[r²SCAN+rVV10] triclinic Li2C2O4·8H2O (P-1, no. 2): theoretical direct band gap = 3.91 eV